First-principles data

| Compound | Symmetry | System | Functional | Remark | Result |
|---|---|---|---|---|---|
| TaW₃Se₈ | #25 | under biaxial strain of +1.5% in the (010) plane | DFT-PBEsol | doubtful | electronic density of states near the Fermi level (within about 0.4 eV) 0.252 states/eV per atom |
| Mo3WS8 | - | sheet, +0.8% biaxial strain in its plane | DFT-PBEsol | - | E_vac − E_VBM 5.7 eV |
| CuAlTi₂O₆ | #146 | under biaxial strain of -0.75% in the (0001) plane | DFT-PBEsol | doubtful | conduction-band effective mass 2.89 mₑ |
| SrTi₂SnO₆ | #155 | - | DFT-PBE | - | hole conductivity effective mass (directional harmonic mean) 1.057 mₑ |
| InAl₂P₂As | #44 | - | GFN1-xTB (tight binding) | - | G_H 25.75 GPa; Young's modulus (Voigt–Reuss–Hill average) 68.55 GPa |
| Mo₆CoAg | #200 | under biaxial strain of +1.6% in the (001) plane, other dimensions fixed | SevenNet-l3i5 (machine-learned potential) | - | strain energy E_s 11.33 meV/atom; average in-plane stress (tensile positive) 7.075 GPa |
| In₂Ga₅P₇ | #160 | - | DFT-PBE | - | unit-cell edge length a 3.982 Å; lattice constant c 68.53 Å; D_calc 4.208 g/cc; average distance from each atom to its closest neighbor 2.404 Å; d_min(Ga–first shell) 2.373 Å; largest Ga–ligand distance in the first coordination shell 2.423 Å |
| CaSrZrSnO₆ | #216 | - | r2SCAN+rVV10 | - | formation energy -3.0 eV atom⁻¹ |
| WSSe | - | freestanding sheet | DFT-PBE | - | theoretical band gap 1.9 eV |
| LaScAl2O6 | P-3m1 | - | DFT-PBE | - | V/N 12 Å³ per atom |
| Ga₃AlP₃As | #8 | under biaxial strain of -1.5% in the (001) plane | GFN1-xTB (tight binding) | - | V/N 22 Å³ per atom |
| GeTiO₃ | #38 | - | MACE-MPA-0 (machine-learned potential) | without LO-TO splitting | highest Γ-point phonon frequency 621 1/cm |